DFT results

At the r2SCAN level, orthorhombic LaSn$_2$ (Cmmm) shows a highest phonon frequency ω$_{max}$ of 158 cm⁻¹, a first moment of the normalized phonon density of states of 95 cm⁻¹, a T$_D$ derived from the average phonon frequency of 183 K, a width of the widest forbidden frequency range between phonon bands of 0 cm⁻¹, a zero-point energy (ZPE) of 17.7 meV atom⁻¹ and a constant-volume specific heat capacity at 298 K of 0.195 J/g·K.
According to r²SCAN+U, Ti3O5 (C2/m) has a constant-volume specific heat capacity at 298 K of 0.672 J/g·K.
According to r2SCAN, fergusonite lutetium niobate (remark: without LO-TO splitting) has a maximum zone-center phonon frequency (no LO-TO splitting) of 812 cm⁻¹.
According to HSE06+SOC, electrons in the conduction band of orthorhombic CaGa$_2$Se$_2$S$_2$ (Cccm) has a max. power factor/τ (T = 300 K) of 9.5 ×10¹⁰ W/(m K² s), a max. power factor/τ (T = 600 K) of 24 ×10¹⁰ W/(m K² s) and a max. power factor/τ (T = 900 K) of 35 ×10¹⁰ W/(m K² s).
At the r2SCAN level, SiN2 (Pa-3) shows a temperature coefficient of the conduction band edge at 300 K (fixed lattice) of -0.26 meV/K, a zero-point renormalization of the conduction band minimum at fixed lattice parameters of -484 meV and an electron–phonon renormalisation of the conduction band minimum at 300 K with fixed lattice parameters of -508 meV.
At the r2SCAN level, NbCoGe (F-43m) shows an avg. on-site spring constant k of Nb of 254 N/m, an avg. on-site spring constant k of Co of 230 N/m and an avg. on-site spring constant k of Ge of 189 N/m.
At the r²SCAN+rVV10 level, monoclinic Cs$_2$La$_2$CeS$_6$ (C2/m) shows an rms vibrational amplitude of Ce in the a direction at 298 K of 0.088 angstrom, a root mean square displacement (RMSD) of Ce along the crystallographic b axis at 298 K of 0.084 angstrom, a root-mean-square displacement of cerium along the c axis at 298 K of 0.112 angstrom, an rms vibrational amplitude of S in the a direction at 298 K of 0.110 angstrom, a root mean square displacement (RMSD) of S along the crystallographic b axis at 298 K of 0.109 angstrom and a root-mean-square displacement of sulfur along the c axis at 298 K of 0.117 angstrom.
According to r²SCAN+SOC, holes in LiGaCl4 (P21/c) (remark: The holes are so heavy that they may hop rather than move in bands, which the calculation assumes) has a max. power factor/τ (T = 300 K) of 7.8 ×10¹⁰ W/(m K² s), a max. power factor/τ (T = 600 K) of 9.9 ×10¹⁰ W/(m K² s) and a max. power factor/τ (T = 900 K) of 9.5 ×10¹⁰ W/(m K² s).